Computed values

1. Tl2ZnSnS4 in I-42m, #121: r2SCAN+SOC SOC-corrected r2SCAN band gap 0.81 eV
2. Cs2Sb2OF10 in P2/c: r2SCAN+SOC SOC-corrected r2SCAN band gap 5.10 eV